Simulation summary

Calculations on acac* + CH3CH2OH* → Hacac* + CH3CH2O* on Rh(111) (Hacac: acetylacetone (enol), acac: acetylacetonate) with harmonic transition-state theory on r²SCAN+rVV10//rev-vdW-DF2 (remark: the same calculation in rev-vdW-DF2 missed its lab check on barriers; a lower minimum lies just before the saddle; the slab's lower magnetic state isn't used) yield a lg(k_f/s⁻¹) at 200 °C, site-normalised, unit coverages of 11.4, a lg(k_f/s⁻¹) at 300 °C, site-normalised, unit coverages of 11.4 and a lg(k_f/s⁻¹) at 400 °C, site-normalised, unit coverages of 11.5.